DFT results

Q: What does HSE06 give for extra O atom at an interstitial site near the amorphous HfO2/amorphous In2O3 interface (d = 2.4 Å from interface 1 (a-HfO2 side), Hf_1O_2 neighbour shell at q = +2, Hf_2In_2 at q = -2) (remark: one site in one model; one charge is only metastable; the defect moves or rebonds away from this site; this method missed its lab check; includes rebonding)?
A: The vertical charge transition level above the VBM of amorphous In2O3 (charge -1 → 0) is -0.01 eV, the energy gained by relaxing the defect in charge state 0 from the geometry of charge state -1 is 2.06 eV and the ΔQ (0/-1) is 15.6 amu^½ Å.